DFT results

compound, symmetry, method, remark, formation energy [eV per atom]
MgCuP, P63mc, MS1, -, -0.37
orthorhombic indium copper antimonide InCu2Sb, No. 47, HSE, doubtful: it includes the strain energy of another functional's geometry, 0.17
monoclinic BiCaS2Br, No. 12, r²SCAN+D3(BJ), -, -1.52
tetragonal Cu2SrGeSi, No. 107, PET-OMat-S (machine-learned potential), -, -0.36
monoclinic LaSr2SbO6, No. 12, MACE-MPA-0 (machine-learned potential), -, -2.78
monoclinic Mo10AlSn intermetallic, No. 12, PET-MAD-S 1.6 (machine-learned potential), -, 0.06
Hf2Zr8CuAu, I4/mmm, GGA-PBEsol, -, -0.11
orthorhombic Sr2Sc2InGa intermetallic, No. 74, r²SCAN, -, -0.46
rhombohedral molybdenum tungsten selenide MoW3Se12, No. 148, HSE, -, -0.15
rhombohedral RbClF6, No. 166, r²SCAN, -, -1.28
rhombohedral Hf2Cr3Mn intermetallic, No. 166, r²SCAN+rVV10, doubtful: the reference from which the result counts may be unsound, 0.04
orthorhombic titanium gallium carbide Ti3GaC, No. 63, MS-PBEl, doubtful: it includes the strain energy of another functional's geometry, -0.72
tetragonal potassium cadmium titanium oxide K2CdTiO4, No. 82, MACE-MPA-0 (machine-learned potential), doubtful: it relaxed to a cell whose proportions differ from the given one's by over 8%, -2.20
Zr4Te3Se, I4mm, r²SCAN+D3(BJ)-ATM, -, -1.12
orthorhombic cesium gold arsenide Cs2AuAs, No. 63, HSE, -, -0.53
CaZrZnGa, F-43m, MACE-MPA-0 (machine-learned potential), -, -0.26
rhombohedral gold copper bromide AuCuBr6, No. 148, r²SCAN, -, -0.27
rhombohedral tantalum tungsten nitride TaW2N3, No. 155, r²SCAN, -, -0.55
triclinic Al5P2Sb2As, No. 1, PET-MAD-S 1.6 (machine-learned potential), -, -0.48
tetragonal In3SbSe2, No. 139, r²SCAN, -, -0.43
hexagonal Ni2Lu2GeSi, No. 187, revTPSS, doubtful: it includes the strain energy of another functional's geometry, -0.90
trigonal In3NSb2, No. 156, PET-MAD-S 1.6 (machine-learned potential), -, 0.15
rhombohedral Gd3YIr6Ga2 intermetallic, No. 160, SevenNet-l3i5 (machine-learned potential), -, -0.83
double perovskite CoFeLa2O6, No. 148, optB86b-vdW, doubtful: it includes the strain energy of another functional's geometry, -2.61